DFT results

Crystal & Symmetry & Functional & Result \\
\hline
RaAl(BO3)F2 & P-62c & r²SCAN & theoretical least direct gap with spin-orbit coupling 6.78 eV \\
MnKGeF5 & C2/c, no. 15 & HSE06 & theoretical least direct gap 4.85 eV \\
VBaAs2O8 & P21/c, no. 14 & r2SCAN+U & elastic constant (C44) 27.4 GPa; elastic constant (C55) 20.3 GPa; elastic constant (C66) 29.7 GPa; elastic constant (C15) -15.8 GPa; elastic constant (C25) -2.7 GPa; elastic constant (C35) 6.1 GPa \\
Al2AuBa2 & C2/c, no. 15 & r²SCAN & width of hyperbolic range 0.00 eV; mean interband ε2 from 800 to 2500 nm 26 \\